- reaction ScCp2Cl* → ScCpCl* + (Cp)* on Al/Sc-terminated Al3Sc(111) precovered with 5.4 C2H5 per nm², 2.03 nm² surface supercell: rev-vdW-DF2 (remark: the layer rearranges into a higher form than its reference, and a lower one may exist; DFT didn't follow the whole path) Sc-C separation at the saddle point for the dissociating bond 3.64 Å, imaginary frequency of the transition state (magnitude, rigid slab) 57 cm^-1, q_Bader(ads) at the TS -0.12 e, ZPE correction to the forward barrier -0.10 eV